First-principles data

We ran DFT (r2SCAN) on an O atom (bonded to 3 Ga; 3.30 Å from the defect) at an O vacancy holding one H (charge +1; as H on metal; the missing O was bonded to 1 In and 2 Ga; nearest metals Ga at 2.0 Å, In at 2.1 Å, Ga at 3.0 Å, Ga at 3.1 Å and Ga at 3.6 Å) in amorphous In-Ga-O with In:Ga = 1:5 (remark: not checked against measurements; a learned potential made the glass; without the cell's charged background, about 0.2 eV higher per unit of positive charge; with the core hole its sign may differ) and found that its initial-state O 1s core-level shift (CLS) from the mean O binding energy in the defect-free film is 0.06 eV and its initial-state chemical shift of the O 1s XPS binding energy from the same atom's defect-free value is -0.40 eV.